[HSE06] Mn2HfAs2 (I4/mmm): bulk modulus = 193 GPa